Calculated properties

optB88-vdW predicts that Sr2SnH8 (space group C2/m, #12) has a theoretical band gap of 2.27 eV. G0W0+BSE gives AlNbO4 (space group Cmcm, #63) (constrained to the AlVO4 lattice) a binding energy of the lowest direct exciton of 0.681 eV and a refractive index at 589 nm with excitons of 2.029. r²SCAN gives Mg2SnS4 (space group Cmc21) a formation energy of -1.09 eV/atom. r²SCAN+rVV10 predicts that C4H12F4O2Se2Pb2 (space group P-1, #2) (at 4.5 gigapascals) has a volume of 9.7 Å³/atom. GGA-PBEsol gives Pt5SnSb (space group P4/mmm) (at 12 GPa) a volume of 16.5 Å³/atom. optB88-vdW gives PbBi3O7 (space group C222_1, #20) (remark: doubtful: it includes the strain energy of another functional's geometry) a formation energy of -1.17 eV/atom. HSE predicts that Lu2CuN3 (space group Immm, #71) (constrained to the La2CuN3 lattice) has a density of states within about 0.2 eV of the Fermi level of 0.347 states/eV per atom. rev-vdW-DF2 predicts that SnPtSSe3 (space group Cm, #8) has an onset of strong absorption (10 per μm) of 1.143 eV, a reflectance at 589 nm of 46.21 %, a refractive index at 589 nm of 4.284, an extinction coefficient at 589 nm of 1.983, a refractive index at 193 nm of 1.779 and an extinction coefficient at 193 nm of 2.244.